Computed values

B–F bond cleavage in adsorbed BF on Rh(100), leaving B* and F* / RPBE//rev-vdW-DF2 / intrinsic activation energy of the surface step, from the adsorbed reactant: 1.80 eV
clean hexagonal 4H-SiC(11-20), Cl atom (bonded to Si of the surface) of reacted SiH2Cl2 (split into ClH2Si (on C and Si) and Cl (on Si)), surface concentration Γ = 0.93 nm⁻² / HSE06 ΔSCF on r2SCAN+rVV10 geometries (remark: not checked against measurements; other products may be lower) / Cl 2p3/2 BE shift (reference: Cl attached to Si in SiH2Cl2 vapor): -2.22 eV
reconstructed NH2,NH-terminated amorphous Si3N4 after addition of HCl at 6.9 per nm², recoil ejection of SiCl2 from the surface, 28.07 eV recoil of SiCl2 as a whole along the outward surface normal, 2 Si-N bonds to the surface, Si 4.09 Å below the highest atom, 1.16 nm² cell, 0 K, single trajectory, departing fragment = kicked atoms plus any ligands still attached, minus any atoms that broke away / r2SCAN molecular dynamics (remark: a learned potential made the glass) / drag-back force on the escaping fragment at 7.3 fs: 6.55 eV/Å / drag-back force on the escaping fragment at 14.65 fs: 7.36 eV/Å / drag-back force on the escaping fragment at 22.08 fs: 6.95 eV/Å / drag-back force on the escaping fragment at 31.04 fs: 4.14 eV/Å / drag-back force on the escaping fragment at 40.45 fs: 3.28 eV/Å / drag-back force on the escaping fragment at 50.54 fs: 2.90 eV/Å
AlN (aluminum nitride) [#186], decohesion at a (10-10) layer of cadmium atoms substituting for aluminum, wurtzite phase, Cd areal density 1.62 nm⁻² (1 per 4 in-plane primitive cells), neutral supercell, cleavage plane between atomic layers separated by 1.79 Å, mixed Al/N termination on each side, Cd in the uncleaved crystal / r2SCAN / Bader charge on Cd: 0.99 e / d_min(Cd-N): 2.139 Å / Cd magnetic moment: 0.07 μ_B / expansion perpendicular to the sheet: 0.10 Å
hydroxylated MgO(111) surface with 13.1 bridging OH groups per nm², surface O atom (bonded to H and 3 Mg, and to Ti of the adsorbate; 0.2 Å above the adsorbate-free surface's top heavy atom; one of 2 alike) beside the adsorbed product of the step O-H* + TiCl4 → O-TiCl3* + HCl, surface concentration Γ = 1.09 nm⁻² / r2SCAN+rVV10 (remark: the product may have lower forms) / interatomic distance between bonded O and H atoms: 0.97 Å / minimum bond distance r_min(O–Mg): 2.09 Å / maximum O–Mg bond length: 2.25 Å / oxygen–titanium bond distance to the adsorbate: 2.18 Å
WC [P-6m2], WC-type structure, in compression along [2-1-10], other stresses relaxed / PBEsol (remark: past the first instability in r2SCAN) / compressive Cauchy stress at a compressive strain of 21%: 215.8 GPa
Ga dangling bond (backed by two As and one O) with Si in place of the Ga near the interface of Al2O3 on Ga-terminated GaAs(001), in GaAs, 0.5 Å from the lower cation-terminated GaAs(001)/Al2O3 interface (no. 2) / HSE06 (remark: one site in one model; one charge is only metastable; this method missed its lab check) / trap energy ET − EV for the +2/+1 transition, with respect to the GaAs valence band: -0.20 eV / trap energy ET − EV for the 0/-2 transition, with respect to the GaAs valence band: 1.86 eV
SiH3Cl adsorbed on Si-terminated Mo3Si(110) precovered with 17.7 F per nm², 1.35 nm² cell / RPBE//rev-vdW-DF2 (remark: the same calculation in rev-vdW-DF2 missed its lab check on clean surfaces; the surface itself rearranges; it binds differently on the clean surface) / change in E_ads with respect to the pristine surface (positive = less strongly bound): 1.01 eV
perovskite CaTiO3 with 6 Ca replaced by Pb in a supercell of 8 formula units, single SQS, fully relaxed, space group Pmm2, pseudocubic a ≤ b ≤ c / PBEsol (remark: not checked against measurements; functionals give different forms of the perovskite cell; the cell is polar, so this may be a frozen ferroelectric's response; includes local shifts around the defects) / point-charge polarization with formal ionic charges: 76.4 μC/cm2
an O vacancy near the interface of Hf0.5Zr0.5O2/SiO2 on Si(001), 2.7 Å into the amorphous Hf0.5Zr0.5O2 from interface 2, the first interface of SiO2 with Hf0.5Zr0.5O2, at a site bonded to 1 Hf + 2 Zr / HSE06 (remark: one site in one model; includes a wider rearrangement of the stack; not converged with the cell's size; a lower structure may be missing; this method missed its lab check; includes rebonding) / ΔQ (+2/0): 30.4 amu^½ Å
one antimony atom incorporated substitutionally on the tantalum sublattice 3.3 Å beneath the epsilon-TaN(10-11) surface terminated by nitrogen / r2SCAN+rVV10 on rescaled rev-vdW-DF2 geometries (remark: the same calculation in rev-vdW-DF2 missed its lab check on pure metals) / substitution energy of Sb for Ta (Sb referenced to gas-phase SbH3 minus 3/2 H2, Ta to solid Ta): 3.74 eV
[Co(C5HF6O2)(H2O)4]⁺ dissolved in water, octahedral, quartet, ligand bound by 2 carbonyl O; ligand, in any protonation state: hexafluoroacetylacetonate / B3LYP-D4/C-PCM with no outer waters / bond length between Co and the ligand's carbonyl O: 2.060 Å / shortest Co–OH2 bond length: 2.119 Å / d_max(Co–OH2): 2.143 Å
hexagonal 2H-MoTe2 (P63/mmc) with Mo sites 4.17% occupied by Zr (5.4×10²⁰ dopants/cm³), bulk layered crystal, periodic neutral dopants, undoped r2SCAN+rVV10 lattice, site symmetry mm2, no SOC / TASK on r2SCAN+rVV10 geometries (remark: not checked against measurements; another form is close in energy, and other methods may prefer it) / energy of the conduction valley at K relative to the band edge in the undoped host: 0.027 eV / doped-minus-undoped energy of the conduction valley at K relative to the conduction band edge: 0.025 eV / energy of the K valence-band valley below the valence-band maximum in the undoped host: 0.038 eV / doping-induced change in the K valence valley depth beneath the valence band top: -0.039 eV
reaction Ni(tmeda)Cl2(g) + SiH(CH3)3(g) → Ni(s) + SiCl2(g) + 7/2 C2H2(g) + 2 HCN(g) + 17/2 H2(g), tmeda: tetramethylethylenediamine / CCSD(T) with measured sublimation enthalpies / reaction enthalpy ΔH at T = 298 K: 14.57 eV
cleavage of bromine from surface-bound SiBrI3, with SiI3 and Br both staying adsorbed, on Mo5Si3(110) terminated by silicon / harmonic transition-state theory on rev-vdW-DF2 (remark: this method missed its lab check on barriers) / base-10 logarithm of the forward reaction rate constant in s⁻¹ at 200 °C: 8.6 / base-10 logarithm of the forward reaction rate constant in s⁻¹ at 300 °C: 9.3 / base-10 logarithm of the forward reaction rate constant in s⁻¹ at 400 °C: 9.8 / log10 of the reverse reaction rate per site in s⁻¹ at unit coverages and 300 °C: 5.2 / base-10 logarithm of the reactive sticking coefficient at 300 °C: 0.0
monoclinic hafnia [#14], nearest-neighbor F_{O}–Y_{Hf} pair, charge +1, spin 1/2, on the O site with 3 Hf at a mean 2.08 Å, about C1 symmetry, nucleus: Hf with 7 O at 2.06 to 2.18 Å, 2.13 Å from the atom with the most spin / PBEsol on HSE06 geometries / atomic spin population (Voronoi partitioning): -0.013 electrons
Si vacancy near the SiO2/relaxed Si0.5Ge0.5(001) interface, 1.8 Å into the Si0.5Ge0.5 from interface 2, at a site bonded to 1 Ge + 1 O + 2 Si / r2SCAN (remark: one site in one model; not converged with the cell's size; the same calculation in HSE06 missed its lab check) / effective electron correlation energy, U_eff, of the defect in charge state -1: 0.45 eV
amorphous indium zinc oxide with an atomic In:Zn ratio of 2:1, hydroxyl's O at interstitial H (charge +1) / LAK with a full core hole on r2SCAN geometries (remark: such values missed their lab check; a learned potential made the glass; some sites aren't minima in HSE06; some sites include a lasting rearrangement of the glass) / mean O K-edge absorption onset over 32 sites (cross-section threshold 0.25 Mb, 1 eV broadening, calibrated to the measured ZnO peak): 533.30 eV / min E_onset of the O K edge (32 sites, σ_abs = 0.25 Mb, broadening 1 eV, aligned to exp. ZnO peak): 532.43 eV / maximum O K-edge absorption onset over 32 sites (cross-section threshold 0.25 Mb, 1 eV broadening, calibrated to the measured ZnO peak): 534.02 eV / spread (1 s.d.) of the X-ray absorption onset at the oxygen K edge among 32 sites: 0.40 eV / site-averaged O K-edge XANES onset energy (5 sites with 2 In nearest neighbors, 0.25 Mb cross-section criterion, 1 eV broadening, energy scale aligned with the measured ZnO peak): 532.97 eV / O K-edge absorption onset averaged over the 10 sites bonded to 2 In and 1 Zn (0.25 Mb threshold, 1 eV broadening, calibrated to the measured ZnO peak): 533.41 eV
β-Ga2O3 [C2/m], K on Ga's site, on the Ga site with 4 O neighbours at a mean 1.84 Å, net spin 4 μB at charge +2 and 3 μB at charge +1, in a metastable form at charge +1 / HISS (remark: the same atoms are lower as another defect; the spin is unsure; from an extrapolated curve; such barriers missed their lab check, and real ones can be far lower) / classical electron capture barrier at charge +2 from the configuration coordinate diagram: 1.77 eV
Ta2C [P-3m1], dissolved Y, rich limits set by the pure elements or spontaneous vacancies, ignoring other compounds / PBEsol on r2SCAN geometries (remark: the same calculation in r2SCAN missed its lab check) / equilibrium activation energy for diffusion by the Ta vacancy mechanism, relative to its most stable site (Ta-rich limit): 8.66 eV / equilibrium activation energy Q for diffusion via Ta vacancies in the C-rich limit, measured from its lowest-energy site: 7.66 eV
reaction Ti(N(CH3)2)3(Cp)* → Ti(cyclo[CCHCHCHCH])(N(CH3)2)3* + H* on Si-terminated C54-TiSi2(111) precovered with 3.3 N(CH3)2 per nm², cell cross-section 1.82 nm^2 / harmonic transition-state theory on rev-vdW-DF2 (remark: this method missed its lab check on clean surfaces' barriers; the barrier may be far too high, as the top wasn't joined to the reactant; no saddle, as the path falls straight to the products; may be too fast, as any rise to the separated fragments isn't counted) / base-10 logarithm of the forward reaction rate constant in s⁻¹ at 200 °C: -6.2 / base-10 logarithm of the forward reaction rate constant in s⁻¹ at 300 °C: -3.0 / base-10 logarithm of the forward reaction rate constant in s⁻¹ at 400 °C: -0.7 / log₁₀ of the reaction probability per gas-surface collision at 300 °C, without blocking by the layer: -15.8
reaction Ru(chd)(CO)2* → Ru(chd)(CO)* + CO* on Ru(10-11), chd: 1,3-cyclohexadiene / harmonic transition-state theory on r2SCAN+rVV10//rev-vdW-DF2 (remark: the same calculation in rev-vdW-DF2 missed its lab check on barriers; an adsorbate's ring lies on the surface, and has nearly left its metal; no saddle was found on the path) / log10 of the reverse reaction rate per site in s⁻¹ at unit coverages and 300 °C: 4.7
the transition state of the gas-phase protolysis SnH2(CH3)2 + H2 → SnH3(CH3) + CH4, singlet path / ωB97X-D3(BJ) / magnitude of the imaginary vibrational frequency: 1940 cm⁻¹ / Sn–H distance for the extra bond between the two reactants: 1.93 Å / MBO of the extra Sn–H bond between the two reactants: 0.27 / Hirshfeld charge of the first reactant fragment: 0.12 e
hydrogen interstitial (H_i) in a-In-Ga-Zn-O with In:Ga:Zn = 2:2:1, structure 7, 168 atoms per cell / DD-PBE0 (remark: a learned potential made the glass; the activation energy is too high, to judge by measurements) / effective long-range hopping barrier with the deepest site as energy zero, charge +1: 1.14 eV
gaseous HfCp2Me, name: bis(cyclopentadienyl)(methyl)hafnium / G0W0@ωB97X-D3(BJ)//ωB97X-D3(BJ) (remark: not checked against measurements) / BE of occupied level 7 (levels counted from the highest, degeneracies grouped): 12.9 eV / BE of occupied level 8 (levels counted from the highest, degeneracies grouped): 13.1 eV / BE of occupied level 9 (levels counted from the highest, degeneracies grouped): 13.8 eV / BE of occupied level 10 (levels counted from the highest, degeneracies grouped): 13.8 eV / BE of occupied level 11 (levels counted from the highest, degeneracies grouped): 17.5 eV / BE of occupied level 12 (levels counted from the highest, degeneracies grouped): 18.0 eV
amorphous SiO2 with 4.1 OH per nm², band of the Si-O stretch of OH bonded to Si (mixed with the bend of OH bonded to Si; motion of the slab's own bonds; the higher in wavenumber of 2 such; one mode per cell) at the reacting site before the step O-H* + SiMe3(NMe2) → O-SiMe2(NMe2)* + CH4, 1.5 nm² cell / rev-vdW-DF2 (remark: not checked against measurements; one small patch, and a learned potential made the glass) / out-of-plane IR intensity per cell: 0.0 km/mol
a-In–Ga–Zn–O with cation ratio In:Ga:Zn = 1:4:1, O atom (bonded to 3 Ga; 3.09 Å from the defect) at an O vacancy (charge 0; the missing O was bonded to 1 In, 1 Ga and 1 Zn; nearest metals Ga at 1.5 Å, In at 1.6 Å, Zn at 2.2 Å, Ga at 3.3 Å and Ga at 3.6 Å) / LAK on r2SCAN geometries (remark: such values missed their lab check; a learned potential made the glass) / ¹⁷O quadrupole coupling constant (C_Q): 5.18 MHz
gaseous Zr(CH2SiMe3)Cl3, name: trichloro(trimethylsilylmethyl)zirconium / G0W0@ωB97X-D3(BJ)//ωB97X-D3(BJ) (remark: not checked against measurements) / BE of occupied level 1 (levels counted from the highest, degeneracies grouped): 9.9 eV / BE of occupied level 2 (levels counted from the highest, degeneracies grouped): 11.1 eV / BE of occupied level 3 (levels counted from the highest, degeneracies grouped): 11.7 eV / BE of occupied level 4 (levels counted from the highest, degeneracies grouped): 11.7 eV / BE of occupied level 5 (levels counted from the highest, degeneracies grouped): 12.0 eV / BE of occupied level 6 (levels counted from the highest, degeneracies grouped): 12.5 eV
amorphous gallium zinc oxide with an atomic Ga:Zn ratio of 1:2, O atom (bonded to 2 Ga and 2 Zn; 2.65 Å from the defect) at an O vacancy (charge +2; the missing O was bonded to 1 Ga and 3 Zn; nearest metals Zn at 2.3 Å, Zn at 2.4 Å, Zn at 2.7 Å, Ga at 3.0 Å and Ga at 3.5 Å) / r2SCAN (remark: such values missed their lab check; a learned potential made the glass) / ¹⁷O quadrupole coupling constant (C_Q): -2.41 MHz / η (EFG): 0.58
O vacancy near the interface of amorphous SiO2 on monolayer MoS2, distance to interface 2 = 6.5 Å, in a-SiO2, Si coordination number 2 / HSE06+D3(BJ) (remark: one site in one model; a metastable level; a nearby site is lower; a lower state of another sort isn't counted; includes a wider rearrangement of the stack; not converged with the cell's size; this method missed its lab check; includes rebonding) / ΔQ (+2/+1): 16.6 amu^½ Å
amorphous indium gallium oxide with an atomic In:Ga ratio of 1:5, Ga atom (bonded to 4 O; 3.29 Å from the defect) at interstitial H (charge +1; as a hydroxyl; nearest metals Ga at 2.4 Å, Ga at 2.5 Å, Ga at 2.6 Å, Ga at 2.8 Å and Ga at 3.1 Å) / r2SCAN (remark: not checked against measurements; a learned potential made the glass; includes a lasting rearrangement of the glass; without the cell's charged background, about 0.2 eV higher per unit of positive charge; with the core hole its sign may differ) / Ga 1s BE shift (initial state only) vs. mean Ga BE of the defect-free film: -0.25 eV / initial-state Ga 1s core-level binding energy shift relative to the same atom in the defect-free structure: -0.10 eV
a-In–Ga–Zn–O with cation ratio In:Ga:Zn = 3:1:1, H atom (neighbours Zn at 1.73 Å (which has 4 O), In at 1.88 Å (3 O); nearest O at 2.42 and 2.61 Å) at an O vacancy holding two H (charge 0; as two H on metals; the missing O was bonded to 2 In and 1 Ga; nearest metals In at 1.8 Å, Ga at 2.0 Å, In at 2.9 Å, Zn at 3.1 Å and In at 3.3 Å) / r2SCAN (remark: such values missed their lab check, which had only other elements; a learned potential made the glass; includes a lasting rearrangement of the glass) / electric quadrupole coupling constant C_Q of the ²H nucleus: 0.051 MHz / η (EFG): 0.42